Calculated properties

When orthorhombic mercury thallium bromide (Hg2TlBr) (space group Cmcm) is calculated with r²SCAN+rVV10, the imaginary part of the interband dielectric function at 0.5 eV is 0.52, the imaginary part of the interband dielectric function at 0.75 eV is 0.43, the imaginary part of the interband dielectric function at 1 eV is 0.22, the imaginary part of the interband dielectric function at 1.25 eV is 0.11, the imaginary part of the interband dielectric function at 1.5 eV is 1.3 and the imaginary part of the interband dielectric function at 2 eV is 5.2.
We ran r²SCAN+U on orthorhombic rubidium copper nickel oxide (Rb2CuNiO4) (space group Fdd2) and found that its avg. spin mag. moment per Ni (own + induced) is 1 μB.
We ran r2SCAN meta-GGA on orthorhombic Sc-Rh-Zn compound Sc6Rh2Zn (space group Immm) and found that its ωp is 1.52 eV, its square root of the mean-square Fermi velocity is 1.32 ×10⁵ m/s, its product of electrical resistivity ρ and carrier mean free path λ is 31.0 ×10⁻¹⁶ Ω m², its ωp,min is 1.26 eV, its largest principal value of ωp is 1.80 eV and its ρ0λ along the best axis is 23.4 ×10⁻¹⁶ Ω m².
When K2NaPaSe4 (space group P2/m) is calculated with r²SCAN+rVV10, the heat of formation is -1.56 eV per atom.
We ran r²SCAN + spin-orbit coupling on C4H7Cl3O (space group P21/c) and found that its valence-band spin splitting Δv is 0.00 meV, its VB spin-splitting coefficient α is 0.00 eV Å, its conduction band spin-splitting energy is 0.00 meV and its spin-splitting parameter α of the conduction band is 0.00 eV Å.
We ran r²SCAN+rVV10 on monoclinic AsOF (space group P21/c) and found that its mean atoms-in-molecules (AIM) charge on As is 1.93 e, its mean atoms-in-molecules (AIM) charge on O is -1.21 e and its mean atoms-in-molecules (AIM) charge on F is -0.72 e.
We ran r²SCAN+rVV10 on C15H15N5O3Zn (space group P-1) and found that its nearest-neighbour N–H distance is 1.03 Å, its nearest-neighbour C–H distance is 1.08 Å, its nearest-neighbour C–O distance is 1.26 Å, its nearest-neighbour C–N distance is 1.29 Å, its C–C nearest-neighbor distance is 1.37 Å and its nearest-neighbour Zn–N distance is 2.00 Å.
We ran r²SCAN+rVV10 on rhombohedral Li2MgGeBr6 (space group R3) and found that its modulus of the germanium nuclear quadrupole coupling e²Qq/h is 0.808 MHz and its highest pure quadrupole resonance frequency of germanium is 0.135 MHz.